DFT results

LAK on r2SCAN geometries run on amorphous InZnO_x (In/Zn = 1/3), In atom (bonded to 5 O; 3.63 Å from the defect) at an O vacancy with one H 3.2 Å away (charge -1; as H on metal; the missing O was bonded to 4 Zn; the metals nearest to the vacant site are Zn at 1.5 Å, Zn at 1.6 Å, Zn at 2.0 Å, Zn at 2.7 Å and Zn at 3.2 Å) (remark: such values missed their lab check, which had only other elements; a learned potential made the glass; it may ionize in a larger cell; metals trap two of the electrons, and in HSE06 such forms are almost never as stable as charge +1) finished: C_Q (e²qQ/h) of ¹¹⁵In = -185 MHz
PBE0-D3(BJ)//ωB97X-D3(BJ) run on gas-phase protolysis Sc(MeCp)3 + N2H4 → Sc(NH2NH)(MeCp)2 + MeCpH, MeCpH: 1-methylcyclopentadiene (remark: the same calculation in ωB97M-V missed its lab check on activation energies) finished: enthalpy of activation at 298 K (singlet pathway, from separated reactants) = 7.9 kJ mol⁻¹
r2SCAN+rVV10 run on polar orthorhombic (Pca21) ZrO2 with Ga on 6.25% of the cation sites and compensating vacancies on 1.56% of the O sites, (111) film at -1% biaxial strain, one quasi-random Zr30Ga2O63 cell, uniform polarization reversal with oxygen crossing the cation planes, through Pbcm (remark: the polar phase is strongly distorted) finished: mean anion shift relative to the cation sublattice = 0.795 angstrom, average effective charge carried by an anion during switching = -2.01 e
r2SCAN+rVV10 run on α-cristobalite SiO2(101) surface with 4.9 single silanol groups per nm², band of the bend of OH bonded to Si (the higher in wavenumber of 2 such; one mode per cell) at the reacting site before the step Ta-O-H* + HfCl4 → Ta-O-HfCl3* + HCl (earlier: TaCl5 binds at O-H and loses Cl as HCl, then H2O replaces the grafted group's Cl with OH, releasing HCl (four times)), 1.6 nm² per periodic cell (remark: such values missed their lab check in r2SCAN+rVV10) finished: vibrational frequency in the harmonic approximation = 1123 1/cm, harmonic wavenumber after deuteration (H → D) = 825 1/cm
r2SCAN+rVV10//rev-vdW-DF2 run on the reaction SiH3Cl* → SiH3* + Cl* on Ru/Si-terminated CsCl-type RuSi(110) precovered with 12.3 F per nm², 0.97 nm² cell (remark: not checked against measurements; the surface itself rearranges; the layer rearranges into a lower form than its reference; an adsorbed state may be short-lived; it may split as it lands; the layer has a lower arrangement that the search missed; may include a further rebuilding of the surface) finished: ΔE_rxn (species adsorbed separately) = 0.06 eV
HSE06 ΔSCF on r2SCAN geometries run on 4H-SiC, rhodium at an interstitial site (Rh(i)), 4H polytype, charge +3, atom: Rh with 6 C at 2.16 to 2.20 Å and 6 Si at 2.18 to 2.67 Å, part of the defect (remark: such values missed their lab check, which had only other elements) finished: Rh 3d core-level binding energy shift relative to interstitial Rh in charge state -1 = 4.82 eV
ωB97M-V/SMD//B3LYP-D4 run on Ga-N cleavage by aqueous acetic acid in a Ga(OH)2(H2O)-NHGa(OH)2(H2O) cluster representing GaN, extra explicit waters: 3, etchant: 1 M, path: new group binds to the metal first (remark: this method missed its lab check; the metal has fewer neighbors than in many solids, so may react far more easily than its film; the metal may hold too few waters; ωB97M-V's barriers on metals are below measured ones; forms with a further bridge, which can be much lower, were left out) finished: Gibbs energy of activation at 25 °C taken as the largest increase from the reactants or any preceding minimum = 54.3 kJ mol⁻¹, common logarithm of the transition-state theory (TST) rate per bond per second in 1 molar etchant at 25 °C = 3.3
rev-vdW-DF2 run on (CH3)3CNH2* → CH3C(CH2)(CH3)NH2* + H* on Ru(0001) precovered with 4.9 C2H5/nm², slab cell with a surface area of 1.02 nm² (remark: this method missed its lab check on clean surfaces' barriers; the layer rearranges into a higher form than its reference, and a lower one may exist; the layer has a lower arrangement that the search missed; the search may have missed a lower arrangement of the layer) finished: activation energy from the adsorbed reactant = 0.72 eV
HSE06 run on B1 MgO, nitrogen–titanium defect pair (N(O)–Ti(Mg)), charge -1, spin 1, about C2 symmetry, nucleus: O with 5 Mg at 2.05 to 2.11 Å and 1 Ti at 2.20 Å, 2.2 Å from the atom with the most spin finished: isotropic ¹⁷O HFCC = 0.57 MHz, anisotropic ¹⁷O hyperfine coupling constant b (A∥ = a + 2b) = -1.59 MHz, ¹⁷O quadrupole coupling constant = -0.51 MHz, η_EFG = 0.34, N↑ − N↓ in the atom's Voronoi cell = 0.033 electrons, integrated p spin density inside the atomic PAW sphere = 0.005 electrons
r2SCAN+rVV10 run on β-Si3N4(0001) surface with 6.0 NH2/nm² and 6.0 NH/nm², reaction N-SiH2(NEt2)* + N2H4 → N-SiH2(NHNH2)* + HNEt2 (co-reactant's ligand exchange; following N-H* + SiH2(NEt2)2 → N-SiH2(NEt2)* + HNEt2; the grafted Si is bonded to one NH of the surface), A_cell = 1.50 nm² finished: d(Si–N) of the new bond in the product = 1.73 angstrom
optB88-vdW//rev-vdW-DF2 run on Ti(CH3CH(CH3)O)4* ⟶ Ti(CH3CH(CH3)O)3* + CH3CH(CH3)O* over Si/Ti-terminated Ti5Si3(0001) (remark: this method puts whole depositions too far uphill; the program warned about an electronic state) finished: ΔE_rxn (species adsorbed separately) = -1.54 eV
DD-PBE0 + transition-state theory with r2SCAN prefactors run on O vacancy filled by one H in amorphous Ga-Sn-Zn oxide, Ga:Sn:Zn atomic ratio 1:2:4, averaged over sites (remark: a learned potential made the glass; not checked against measurements) finished: log10 of the hop rate (s⁻¹) for the lowest-barrier jump of metal-bound H to form a hydroxyl, charge state +1, 100 °C = -5.0, log10 of the hop rate (s⁻¹) for the lowest-barrier jump of metal-bound H to form a hydroxyl, charge state +1, 250 °C = 0.2, log10 of the hop rate (s⁻¹) for the lowest-barrier jump of metal-bound H to form a hydroxyl, charge state +1, 400 °C = 3.2